First-principles data

thorium(IV) chloride (I41/amd), (110)-oriented surface, 17.9 Å thick | r²SCAN | surface energy 0.3 J m-2
titanium niobium nitride Ti2NbN3 (I4/mmm), (110)-oriented surface, 6.4 Å thick | PBEsol | surface energy 1.5 J m-2
MnCu2 (P-3m1), (0001) surface, 12.5 Å film | MACE-MPA-0 (machine-learned potential) | surface energy 1.3 J m-2
ordered Sc0.5Al0.5N (R-3m), (11-20)-oriented surface, 9.1 Å thick | rSCAN (remark: doubtful: it includes the strain energy of another functional's geometry) | surface energy 2.8 J m-2
NiAs-type scandium monotelluride (P63/mmc), (10-10)-oriented surface, 14.0 Å thick | PBE (remark: doubtful: it includes the strain energy of another functional's geometry) | surface energy 0.6 J m-2
B2 NiAl (Pm-3m), (110) surface, 12.3 Å film | PBEsol (remark: doubtful: it includes the strain energy of another functional's geometry) | surface energy 1.8 J m-2
RhCo (P-6m2), (11-20) surface, 7.9 Å film | LDA (remark: doubtful: it includes the strain energy of another functional's geometry) | surface energy 3.2 J m-2
lutetium disilicate (C2/m), (110)-oriented surface, 15.9 Å thick | PBEsol | surface energy 1.1 J m-2
tellurium-I, (0001)-oriented surface, 8.0 Å thick | LDA (remark: doubtful) | surface energy 0.8 J m-2
ZrTiN2 (P-6m2), (11-20) surface, 7.7 Å film | PBE | surface energy 2.4 J m-2
FeB-type hafnium monosilicide, (100)-oriented surface, 10.2 Å thick | PBEsol | surface energy 2.7 J m-2
indium gallium arsenide In2GaAs3 (P3m1), (11-20)-oriented surface, 10.7 Å thick | PBE | surface energy 0.4 J m-2